compound & space group & system & method & remark & result \\
\hline
InGaZnO4 in the amorphous state & - & In atom (neighbours O at 2.11, 2.14, 2.15, 2.15, 2.18 and 2.34 Å; nearest metal Ga at 3.07 Å; 4.5 Å from the defect) at interstitial H (charge 0; as H on metal; nearest metals Zn at 1.7 Å, In at 2.1 Å, In at 2.7 Å, In at 3.1 Å and Ga at 3.3 Å) & LAK on r2SCAN geometries & a learned potential made the glass; the structure isn't a minimum in HSE06; this form is never the stable one in HSE06 & spin-up minus spin-down s-electron count in the atomic PAW sphere -0.002 electrons; p-projected spin density integrated over the atomic PAW sphere 0.002 electrons; on-site d spin population (PAW sphere) 0.005 electrons \\
bixbyite indium(III) oxide & Ia-3 & nitrogen–vacancy complex (N_O–V_In), charge +2, C1 symmetry, local vibrational mode: the 3rd highest of 3 found about its light atoms & PBEsol at r2SCAN's lattice & its lab check passed, but had no case like this; the defect has a further local mode, which wasn't calculated & ν_harm 790 cm^-1 \\
dissociative ionization of gas-phase BCl3(OH2) by electron impact to give BCl2(OH2)⁺ + Cl + 2e⁻ & - & - & CCSD(T)//ωB97X-D3(BJ) & not checked against measurements & thermochemical threshold at 0 K 10.63 eV \\
P2 adsorbate on the Al/Co-terminated CoAl(110) facet & - & - & rev-vdW-DF2 & - & d_min(P–Al), adsorbate P to surface Al 2.38 Å; d_min(P–Co), adsorbate P to surface Co 2.18 Å; adsorbate P–P bond length 2.32 Å \\
clean monoclinic HfO2(001) surface & - & N atom (bonded to 2 H and C, and to Hf of the surface; donating an H bond to O) of intact adsorbed aniline, coverage 0.95 per nm² & HSE06 ΔSCF on r2SCAN+rVV10 geometries & its lab check passed, but had no case like this; the surface is metastable, as it has a lower form & binding energy Eb of the nitrogen 1s level with respect to the vacuum level of the surface without adsorbates (calibrated to one measured line) 405.83 eV \\
sinoite (disilicon dinitride oxide) & - & arsenic interstitial defect (As_i), in the lowest form on its migration path & DD-r2SCAN & a rival form or path lies close; not checked against measurements & defect relaxation volume in charge state -1 at EF = E_VBM 11.8 Å³; V_rel (q = -1, EF = CBM) 1.7 Å³ \\
O–Ne pair (neutral atoms, isolated) & - & lowest electronic state found, relative to the separate atoms & scalar-relativistic PBE0 & not checked against measurements & two-body interaction energy at 0.3 Å separation 861.9 eV; two-body interaction energy at 0.35 Å separation 599.7 eV; two-body interaction energy at 0.4 Å separation 422.8 eV; two-body interaction energy at 0.45 Å separation 301.9 eV; two-body interaction energy at 0.5 Å separation 218.0 eV; two-body interaction energy at 0.6 Å separation 117.6 eV \\
Kr–Tl pair (neutral atoms, isolated) & - & lowest electronic state found, relative to the separate atoms & scalar-relativistic ωB97M-V & not checked against measurements; lacks spin-orbit coupling, which matters here & two-body interaction energy at 3 Å separation 0.147 eV; two-body interaction energy at 3.25 Å separation 0.019 eV; two-body interaction energy at 3.5 Å separation -0.025 eV \\
amorphous SiO2 with 4.1 OH per nm² & - & reaction O-[C3H9Si]* + InCp → O-In* + [C3H9Si]C5H5 (InCp = (cyclopentadienyl)indium) at a full inhibitor layer of (dimethylamino)trimethylsilane (bound by SiMe3(NMe2) + H* → SiC3H9* + C2H7N; 2.8 per nm²), 1.45 nm² cell, gas at 10 Pa & transition-state theory on rev-vdW-DF2//r2SCAN+rVV10 & not checked against measurements; one patch of a glass that a learned potential made; the slab has a lower form; with estimated vibrations & log10 of the net turnover frequency in s⁻¹ at 150 °C, neglecting competing reactions -24.0; log10 of the net turnover frequency in s⁻¹ at 250 °C, neglecting competing reactions -19.2; log10 of the net turnover frequency in s⁻¹ at 350 °C, neglecting competing reactions -16.0 \\
gallium(III) nitride & - & antisite gallium on the nitrogen sublattice (Ga_N), charge +3, spin 1/2, about Cs symmetry, nucleus: Ga with 4 N at 1.92 to 1.96 Å, 4.63 Å from the atom with the most spin, mean of 2 alike & HSE06 hybrid DFT & this charge is never the stable one & Voronoi spin population of the atom 0.008 electrons; site-projected net spin of s character (PAW sphere) 0.001 electrons; p-projected spin magnetization within the atom's PAW sphere 0.005 electrons; integrated d spin density inside the atomic PAW sphere 0.002 electrons \\
clean Mo(110) surface & - & reaction Mo(PhEt)2 → C16H19Mo* + H* (by C-H scission; Mo(PhEt)2 = bis(ethylbenzene)molybdenum) at a full inhibitor layer of aniline (bound by aniline → C6H6N* + ½ H2; 2.6 per nm²), 1.54 nm² cell, gas at 10 Pa & transition-state theory on rev-vdW-DF2//r2SCAN+rVV10 & not checked against measurements; a spectator ligand has slipped on or left its metal; a structure isn't fully relaxed; an unconfirmed saddle; the inhibitors move aside, over an unknown barrier; with estimated vibrations & log10 of the reactive uptake coefficient at 250 °C -23.0 \\
a-InGaO (In:Ga = 2:1) & - & In atom (bonded to 5 O; to 6 O without the defect; 2.46 Å from the defect) at an O vacancy (charge +2; the missing O was bonded to 2 In and 1 Ga; nearest metals Ga at 1.8 Å, In at 2.5 Å, In at 2.6 Å, In at 2.9 Å and In at 3.4 Å) & HSE06 on r2SCAN geometries & such values missed their lab check, which had only other elements; a learned potential made the glass; includes a lasting rearrangement of the glass; the sign means little, as η is near 1 & C_Q(¹¹⁵In) -277 MHz \\
electron-impact ion-pair formation from gas-phase SiBr3I giving SiBr3⁺ and I⁻ & - & - & B2GP-PLYP-D3(BJ)//ωB97X-D3(BJ) & not checked against measurements & thermochemical threshold at 0 K 7.60 eV \\
gallium(III) phosphide & - & arsenic-on-phosphorus substitution (As_P), neutral, 1e20 defects/cm³ & r2SCAN + T-matrix and Boltzmann transport & this method missed its lab check & κL (300 K, defect mass perturbation only) 72.0 W/mK; κ_lat at 300 K with the defect modeled as a pure force-constant perturbation 101 W/mK \\
Ga2O3 in the amorphous state & - & O atom (bonded to 3 Ga; 3.98 Å from the defect) at an O vacancy (charge +2; the missing O was bonded to 3 Ga; nearest metals Ga at 2.6 Å, Ga at 2.8 Å, Ga at 2.8 Å, Ga at 3.0 Å and Ga at 3.2 Å) & r2SCAN meta-GGA & such values missed their lab check; a learned potential made the glass & NQCC C_Q for ¹⁷O 5.90 MHz; quadrupolar asymmetry 0.77 \\
O-site F in amorphous In-Ga mixed oxide ([In]:[Ga] = 3:1) & - & at an O site originally bonded to Ga at 1.84 Å, Ga at 1.98 Å, In at 2.24 Å, In at 2.43 Å & HISS & a learned potential made the glass; not checked against measurements; one site in one model & energy of the oxygen vacancy filling reaction with half a molecule of F2 (defect charge 0 unfilled and +1 filled, Fermi level at the conduction band minimum, negative if favoured) -5.17 eV; energy of the oxygen vacancy filling reaction with half a molecule of F2 (defect charge +2 unfilled and +1 filled, Fermi level at the conduction band minimum, negative if favoured) -4.74 eV \\